Calculated properties

formula	system	theory	remark	average reaction energy from zero to this coverage [eV]
Ru(101̄0) slab, initially bare, with H surface coverage of 8.7 atoms per square nanometre	reaction H(g) → H(surface), surface area of 0.92 nm² per cell	rev-vdW-DF2//r2SCAN+rVV10	r2SCAN+rVV10 missed its lab check; its electronic state is in doubt; r2SCAN+rVV10's magnetism here may be an artefact	-3.01
initially bare Rh(100), after adsorbing 13.9 I per nm²	reaction HI(g) → I(surface) + 1/2 H2(g), 1.15 nm² cell	rev-vdW-DF2//r2SCAN+rVV10	r2SCAN+rVV10 missed its lab check; a rebuilt layer, which a real surface needn't reach; r2SCAN+rVV10's magnetism here may be an artefact	-1.25
initially bare 4H-SiC(11-20), after adsorbing 7.5 S per nm²	reaction S(g) → S(surface), 1.07 nm² cell	HSE06//r2SCAN+rVV10	r2SCAN+rVV10 missed its lab check on metals	-4.37
I-adsorbed Ge(100) (θ = 1.6 I/nm², clean starting surface: p(2×2), buckled dimers)	reaction I(g) → I(surface), surface area of 1.28 nm² per cell	rev-vdW-DF2//r2SCAN+rVV10	r2SCAN+rVV10 missed its lab check on metals	-2.60
initially clean Si(111)-(2×2) adatom–rest-atom surface after adsorption of 11.7 Cl atoms per nm²	reaction Cl(g) → Cl(surface), surface area of 1.53 nm² per cell	RPBE//r2SCAN+rVV10	r2SCAN+rVV10 missed its lab check on metals; a rebuilt layer, which a real surface needn't reach	-3.15